DFT results

We ran r2SCAN+rVV10 on the band of the bend of OH bonded to Ga and In (the 2nd highest in wavenumber of 4 such; one mode per cell) at the reacting site after the step O-H* + WF6 → O-WF5* + HF on amorphous InGaZnO4 with 6.9 OH per nm² (1.2 nm² cell) (remark: not checked against measurements; one small patch, and a learned potential made the glass; the product may have lower forms) and found that its infrared intensity (per cell, field normal to the surface) is 1.5 km/mol.
When an O atom (bonded to 2 Ga and 2 Zn; 3.29 Å from the defect) at an O vacancy holding one H (charge +1; as H on metal; the missing O was bonded to 2 Ga and 1 Zn; nearest metals Zn at 1.9 Å, Ga at 2.0 Å, Ga at 2.4 Å, Zn at 3.2 Å and Ga at 3.3 Å) in amorphous oxide of Ga and Zn in the atomic ratio 1:2 is calculated with r2SCAN (remark: such values missed their lab check; a learned potential made the glass; the sign means little, as η is near 1), the quadrupole coupling C_Q of ¹⁷O is 1.91 MHz and the field-gradient asymmetry η is 0.95.